{"compound": "ReNbS2Te2", "space_group": "Imm2, #44", "method": "optPBE-vdW", "density of states within about 0.4 eV of the Fermi level [states/eV per atom]": 0.540}